DFT results

Au2PtPd3Hf2 [C222, #21] by RPA@r2SCAN -> enthalpy of mixing ΔH_mix from the I4/mmm end members HfPd2Au and HfPt2Au -7.839 meV per atom